crystal, case, method, remark, height of the middle anion above the metals' mean at s = 2.14 Å [Å], height of the middle anion above the metals' mean at s = 2.36 Å [Å]
1L-Al2Se3 (α-In2Se3 type), "whole-layer polarization reversal at constant lattice, at s = 0 the fourfold-coordinated metal lies below and the sixfold above, s the path length counting all atoms", r²SCAN+rVV10, not checked against measurements, 0.05, 0.00